First-principles data

Formula	Method	Remark	Result
a-Ta₀.₅₇Nb₀.₂₅Ti₀.₁₈O₂.₄₁	r²SCAN with HSE06's shift	a learned potential made the glass	theoretical Tauc gap 4.289 eV; index of refraction at 633 nm 2.172
amorphous Al86Y14 oxide	r²SCAN with HSE06's shift	a learned potential made the glass	theoretical Tauc gap 5.773 eV; index of refraction at 633 nm 1.714
amorphous Sb40Ge9Te51	r²SCAN with HSE06's shift	a learned potential made the glass; this method failed a lab check: Tauc gap, between like materials	theoretical Tauc gap 0.488 eV
amorphous lanthanum hafnium aluminum zirconium oxynitride (Hf/(La+Hf+Al+Zr) = 0.26, Al/(La+Hf+Al+Zr) = 0.24, Zr/(La+Hf+Al+Zr) = 0.21, N/(N+O) = 0.06)	r²SCAN with HSE06's shift	a learned potential made the glass	theoretical Tauc gap 4.421 eV; index of refraction at 633 nm 2.052
a-Zr₀.₉Ta₀.₁O₂.₀₅	r²SCAN with HSE06's shift	a learned potential made the glass	theoretical Tauc gap 5.036 eV; index of refraction at 633 nm 2.186
a-Al₀.₇₂Ti₀.₁₅Te₀.₁₃O₁.₆₄	r²SCAN with HSE06's shift	a learned potential made the glass	theoretical Tauc gap 4.311 eV; index of refraction at 633 nm 1.867
amorphous Hf60Al40 oxide	r²SCAN with HSE06's shift	a learned potential made the glass	theoretical Tauc gap 5.596 eV; index of refraction at 633 nm 1.982
a-Ge₀.₂Si₀.₂₂Te₀.₅₈	r²SCAN with HSE06's shift	a learned potential made the glass; this method failed a lab check: Tauc gap, between like materials	theoretical Tauc gap 0.788 eV
amorphous Hf44La37Al19 oxide	r²SCAN with HSE06's shift	a learned potential made the glass	theoretical Tauc gap 5.545 eV; index of refraction at 633 nm 2.005
a-Ti₀.₆₆Al₀.₂₃Hf₀.₁₁O₁.₈₉	r²SCAN with HSE06's shift	a learned potential made the glass	theoretical Tauc gap 4.029 eV; index of refraction at 633 nm 2.242
a-Ta₀.₅₆Hf₀.₂₃Al₀.₁₅Ti₀.₀₆O₂.₂₁	r²SCAN with HSE06's shift	a learned potential made the glass	theoretical Tauc gap 4.680 eV; index of refraction at 633 nm 2.037
a-As₀.₃₁Sb₀.₂₆Se₀.₁₈S₀.₂₅	r²SCAN with HSE06's shift	a learned potential made the glass; this method failed a lab check: Tauc gap, between like materials	theoretical Tauc gap 1.166 eV
amorphous Sb33Si32Te35	r²SCAN with HSE06's shift	a learned potential made the glass; this method failed a lab check: Tauc gap, between like materials	theoretical Tauc gap 0.496 eV
amorphous silicon boron aluminum oxynitride (B/(Si+B+Al) = 0.13, Al/(Si+B+Al) = 0.05, N/(N+O) = 0.56)	r²SCAN with HSE06's shift	a learned potential made the glass	theoretical Tauc gap 4.709 eV; index of refraction at 633 nm 1.804
a-Ge₀.₁₉Si₀.₃Te₀.₁₄S₀.₃₇	r²SCAN with HSE06's shift	a learned potential made the glass; this method failed a lab check: Tauc gap, between like materials	theoretical Tauc gap 1.390 eV
a-Hf₀.₆₁La₀.₂₉Al₀.₁O₁.₈	r²SCAN with HSE06's shift	a learned potential made the glass	theoretical Tauc gap 5.515 eV; index of refraction at 633 nm 2.035
amorphous hafnium lanthanum oxynitride (La/(Hf+La) = 0.15, N/(N+O) = 0.38)	r²SCAN with HSE06's shift	a learned potential made the glass	theoretical Tauc gap 3.597 eV; index of refraction at 633 nm 2.373
a-Ge₀.₄₈Sb₀.₀₉Se₀.₃₁S₀.₁₂	r²SCAN with HSE06's shift	a learned potential made the glass; this method failed a lab check: Tauc gap, between like materials	theoretical Tauc gap 0.719 eV
a-Ge₀.₃₆Te₀.₆₄	r²SCAN with HSE06's shift	a learned potential made the glass; this method failed a lab check: Tauc gap, between like materials	theoretical Tauc gap 0.429 eV
a-Ta₀.₈₁Hf₀.₁₁Ga₀.₀₈O₂.₃₇	r²SCAN with HSE06's shift	a learned potential made the glass	theoretical Tauc gap 4.691 eV; index of refraction at 633 nm 2.099
a-Al₀.₅₃B₀.₂₆Na₀.₁₂Si₀.₀₉O₁.₄₂	r²SCAN with HSE06's shift	a learned potential made the glass	theoretical Tauc gap 6.173 eV; index of refraction at 633 nm 1.568
a-HfZrOx (Hf:Zr = 64:36)	r²SCAN with HSE06's shift	a learned potential made the glass	theoretical Tauc gap 5.230 eV; index of refraction at 633 nm 2.126
amorphous Si82Al10Ba8 oxynitride with 69% N	r²SCAN with HSE06's shift	a learned potential made the glass	theoretical Tauc gap 4.683 eV; index of refraction at 633 nm 1.882
a-Ag₀.₂₃Sb₀.₂₃Te₀.₂₇Se₀.₂₇	r²SCAN with HSE06's shift	a learned potential made the glass; this method failed a lab check: Tauc gap, between like materials	theoretical Tauc gap 0.789 eV
a-Al₀.₆₆Hf₀.₃₄O₁.₆₇	r²SCAN with HSE06's shift	a learned potential made the glass	theoretical Tauc gap 5.905 eV; index of refraction at 633 nm 1.854
amorphous Ta53Zr26Ti16Ge5 oxide	r²SCAN with HSE06's shift	a learned potential made the glass	theoretical Tauc gap 4.627 eV; index of refraction at 633 nm 2.135
non-crystalline tin indium aluminum oxide (In/(Sn+In+Al) = 0.33, Al/(Sn+In+Al) = 0.26)	r²SCAN with HSE06's shift	a learned potential made the glass	theoretical Tauc gap 2.727 eV; index of refraction at 633 nm 1.993
a-Hf₀.₉₄Y₀.₀₆O₁.₉₇	r²SCAN with HSE06's shift	a learned potential made the glass	theoretical Tauc gap 5.510 eV; index of refraction at 633 nm 2.078
a-Ti₀.₇₂Al₀.₂₂Zr₀.₀₆O₁.₈₉	r²SCAN with HSE06's shift	a learned potential made the glass	theoretical Tauc gap 4.011 eV; index of refraction at 633 nm 2.266
a-Y₀.₆₈Hf₀.₃₂O₁.₆₆	r²SCAN with HSE06's shift	a learned potential made the glass	theoretical Tauc gap 5.308 eV; index of refraction at 633 nm 2.022
amorphous Hf91Ta9 oxide	r²SCAN with HSE06's shift	a learned potential made the glass	theoretical Tauc gap 5.136 eV; index of refraction at 633 nm 2.105
amorphous Nb67Hf33 oxide	r²SCAN with HSE06's shift	a learned potential made the glass	theoretical Tauc gap 4.247 eV; index of refraction at 633 nm 2.176